Computed values

## hydroxylated monoclinic HfO$_2$ ($\bar{1}$11) facet with 2.3 terminal OH and 2.3 μ-OH groups per nm², surface Hf atom (bonded to 6 O, and to O of the adsorbate; 1.8 Å below the adsorbate-free surface's top heavy atom) beside intact adsorbed BuPO3H2, surface concentration Γ = 0.76 nm⁻²
PBEsol ΔSCF on r²SCAN+rVV10 geometries results
remark: its lab check passed, but had no case like this; at best metastable, as a reacted form is lower; less sure for a transition metal in a compound
E$_B$(Hf 4f7/2) − E$_B$(substrate Hf 4f7/2): 0.10 eV